CaNiSi2O6 (C2/c) by DFT-HSE06 -> theoretical least direct gap 6.04 eV